{"compound": "Co solute at the Σ7(321)[-111] STGB of fcc Rh", "system": "substituting for Rh 1.4 Å from the boundary plane, one solute atom per 0.81 nm²", "method": "r2SCAN meta-GGA", "remark": "this method missed its lab check", "impurity segregation energy with respect to the substitutional position in bulk Rh (negative = attractive) [eV]": 0.03}